{"formula": "Pd2AuCuSn", "sg": "P3m1, no. 156", "xc": "PET-MAD-S 1.6 (machine-learned potential)", "remark": "without LO-TO splitting", "top optical phonon [cm⁻¹]": 215}